formula, symmetry, case, theory, remark, result
HfAuGa, P-62m, in the HfRhGa lattice, r2SCAN, -, density of states within about 0.2 eV of the Fermi level 0.483 states/eV per atom; shear modulus (Hill average) 53.86 GPa; Young's modulus (Hill average) 148.8 GPa; elastic constant C11 295.7 GPa; elastic constant C12 181.6 GPa; elastic constant C13 191.9 GPa
Nb2Ti2BiSb, I4mm, in the Zr2Ti2BiSb lattice, r2SCAN-L, -, density of states within about 0.2 eV of the Fermi level 0.886 states/eV per atom
Y2InC, P63/mmc, -, r2SCAN, -, density of states within about 0.2 eV of the Fermi level 0.697 states/eV per atom; shear modulus (Hill average) 42.75 GPa; Young's modulus (Hill average) 107.1 GPa; elastic constant C11 138.9 GPa; elastic constant C12 53.67 GPa; elastic constant C13 28.10 GPa
Pd3Cu7, C2/m, -1.2% uniaxial strain along [001], PBEsol, -, "density of states within about 0.2 eV of the Fermi level 0.332 states/eV per atom; energy relative to the unstrained cell 1.184 meV/atom; uniaxial stress, positive in tension -2.507 GPa"
Ti3MoC3N, R3m, -2.25% (10-10) biaxial strain, HSE06, -, density of states within about 0.2 eV of the Fermi level 0.280 states/eV per atom
In4AuSb5, R-3m, in the In4GaSb5 lattice, HSE06, doubtful, density of states within about 0.2 eV of the Fermi level 0.443 states/eV per atom
Ta2Pd, I4/mcm, in the Ta2Ni lattice, rVV10, -, density of states within about 0.2 eV of the Fermi level 0.947 states/eV per atom
AuHgS, Cmcm, -, optPBE-vdW, -, density of states within about 0.2 eV of the Fermi level 0.676 states/eV per atom
Y4O3, I4/mmm, -, revTPSS, -, density of states within about 0.2 eV of the Fermi level 0.595 states/eV per atom
Sr3SiO, Pm-3m, in the Ca3SiO lattice, r2SCAN, -, density of states within about 0.2 eV of the Fermi level 0.029 states/eV per atom
Zr2BAs, Cmcm, -, PBEsol, -, density of states within about 0.2 eV of the Fermi level 0.398 states/eV per atom
La5BiSe4, I4/m, -, HSE06, -, density of states within about 0.2 eV of the Fermi level 0.417 states/eV per atom
NbPt3, Pmmn, +1% biaxial strain in the (001) plane, MS-PBEl, -, density of states within about 0.2 eV of the Fermi level 0.602 states/eV per atom
CoAg6, R-3m, -, vdW-DF-C09, -, density of states within about 0.2 eV of the Fermi level 0.886 states/eV per atom; spin polarisation near the Fermi level -67.04 %; largest spin moment on one atom 1.677 μB
Ti6PtIn, Pm-3, under 1.5 GPa, rev-vdW-DF2, -, density of states within about 0.2 eV of the Fermi level 1.200 states/eV per atom
NbW3C4, Fmm2, -, LDA, -, density of states within about 0.2 eV of the Fermi level 0.361 states/eV per atom